Calculated properties

According to transition-state theory on r2SCAN+rVV10, the etch step (*O)Si(CH3)3 + HF(g) + H2O(g) → *OH + H2O(g) + SiF(CH3)3(g) (HF breaking the last Si-O back bond, with H2O as the proton's relay) on (101) surface of α-cristobalite SiO2 with a single-silanol density of 4.9 nm⁻² (lateral cell size: 1.63 nm²) (remark: this method missed its lab check on barriers) has a log10 of the rate constant of crossing the barrier in s⁻¹ (from the adsorbed state, 25 °C) of -12.7, a log10 of the rate constant of crossing the barrier in s⁻¹ (from the adsorbed state, 250 °C) of -2.2 and a log10 of the rate constant of crossing the barrier in s⁻¹ (from the adsorbed state, 600 °C) of 3.4.